First-principles data

According to r²SCAN+SOC, neutral antisite scandium on the gold sublattice (ScAu) in Sc₂AuGa₃ (P3m1) (36-atom simulation cell, with respect to the elemental phases) (remark: doubtful: it includes the strain energy of another functional's geometry) has an E_f of 2.61 eV.
At the MACE-MPA-0 (machine-learned potential) level, a neutral niobium-site vacancy (VNb) (site 4 of 6) in Nb₁₄WRh (Cmmm) (32-atom simulation cell, with respect to the elemental phases) shows an E_f of 2.91 eV.
According to DFT (PBEsol), a neutral K vacancy (12-fold site) in K3Cu2F7 (I4/mmm) (24-atom cell, from the pure elements) (remark: doubtful) has an E_f of 4.41 eV.
According to r2SCAN meta-GGA, a neutral hydrogen interstitial defect (Hᵢ) in Ti₂Te (I4/mmm) (27-atom supercell, Ti-rich conditions) has an E_f of -0.27 eV.
At the PET-MAD-S 1.6+D3(BJ) (machine-learned potential) level, a neutral gallium-site vacancy (VGa) (site 2 of 3) in InGa₂As₃ (Pmm2) (24-atom simulation cell, with respect to the elemental phases) shows an E_f of 3.63 eV.
At the DFT (PBEsol) level, a neutral scandium self-interstitial (Scᵢ) in Mg₂Sc₆N (Fm3̄m) (36-atom simulation cell, with respect to the elemental phases) shows an E_f of 3.22 eV.
At the r2SCAN meta-GGA level, a neutral iodine self-interstitial (Iᵢ) in AgHg₂I₅ (P1) (32-atom simulation cell, with respect to the elemental phases) (remark: doubtful: it includes the strain energy of another functional's geometry) shows an E_f of 0.44 eV.
According to SCAN, a neutral titanium-site vacancy (VTi) (8-fold site) in Ti₅Rh₃ (P6₃/mcm) (32-atom supercell, Ti-rich conditions) (remark: doubtful: it includes the strain energy of another functional's geometry) has an E_f of 1.40 eV.
At the DFT-LDA level, a neutral nickel-site vacancy (VNi) in Ti₃Mo₂Ni (P4/mmm) (24-atom simulation cell, with respect to the elemental phases) (remark: doubtful: it includes the strain energy of another functional's geometry) shows an E_f of 2.41 eV.
According to r2SCAN meta-GGA, a neutral silicon-site vacancy (VSi) (10-fold site) in CoNi₃Ge₂Si₂ (Amm2) (32-atom simulation cell, with respect to the elemental phases) has an E_f of 2.12 eV.
At the r2SCAN meta-GGA level, a neutral Mg vacancy in MgScS2 (R-3m) (28-atom cell, from the pure elements) shows an E_f of -0.36 eV.
At the PET-OMat-S (machine-learned potential) level, a neutral carbon-site vacancy (VC) (site 2 of 3) in SnSi₅C₆ (P4̄m2) (48-atom simulation cell, with respect to the elemental phases) shows an E_f of 3.42 eV.
At the DFT (PBEsol) level, neutral antisite hafnium on the palladium sublattice (HfPd) in HfPdSi (Pnma) (24-atom simulation cell, with respect to the elemental phases) shows an E_f of 2.02 eV.
At the BEEF-vdW level, a neutral fluorine interstitial defect (Fᵢ) in MnTe₂S₆ (C2/m) (27-atom simulation cell, with respect to the elemental phases) (remark: doubtful: it includes the strain energy of another functional's geometry) shows an E_f of -1.51 eV.
According to DFT (PBEsol), a neutral Sc interstitial in Sc5CO5 (C2/m) (33-atom cell, from the pure elements) has an E_f of -1.27 eV.
According to DFT (PBEsol), neutral antisite platinum on the tin sublattice (PtSn) in HfSnPtS₆ (P3m1) (36-atom simulation cell, with respect to the elemental phases) (remark: doubtful: it includes the strain energy of another functional's geometry) has an E_f of -0.18 eV.
According to HSE06 hybrid DFT, a neutral hydrogen self-interstitial (Hᵢ) in KSrRhH₆ (F4̄3m) (36-atom simulation cell, with respect to the elemental phases) (remark: doubtful: it includes the strain energy of another functional's geometry) has an E_f of 1.53 eV.
According to r²SCAN+rVV10, a neutral Ca vacancy in K3CaHP2O8 (C2/m) (60-atom cell, from the pure elements) has an E_f of 10.96 eV.
According to r²SCAN+SOC, neutral antisite tin on the gold sublattice (SnAu) (9-fold site) in BaAu₂AlSn (P4/nmm) (30-atom simulation cell, with respect to the elemental phases) (remark: doubtful: it includes the strain energy of another functional's geometry) has an E_f of 0.84 eV.
At the DFT-LDA level, a neutral lithium interstitial defect (Liᵢ) in SnGe₆Si₉ (Pm) (32-atom simulation cell, with respect to the elemental phases) (remark: doubtful: it includes the strain energy of another functional's geometry) shows an E_f of -0.14 eV.
At the PET-OMat-S (machine-learned potential) level, a neutral gallium-site vacancy (VGa) (next to 1 In and 3 Te) in a sheet of In₃Ga₃STe₅ (60-atom simulation cell, with respect to the elemental phases) shows an E_f of 1.72 eV.
At the DFT (PBEsol) level, neutral antisite lanthanum on the rhodium sublattice (LaRh) in La₂Rh₃Ge (R3̄m) (24-atom simulation cell, with respect to the elemental phases) shows an E_f of 2.98 eV.
At the r2SCAN meta-GGA level, neutral antisite scandium on the palladium sublattice (ScPd) in ScTiPd₂ (P4/mmm) (32-atom simulation cell, with respect to the elemental phases) shows an E_f of 2.10 eV.
At the DFT (PBEsol) level, neutral antisite zinc on the cadmium sublattice (ZnCd) in CdZn₃S₂Se₂ (Pm) (32-atom simulation cell, with respect to the elemental phases) shows an E_f of -0.26 eV.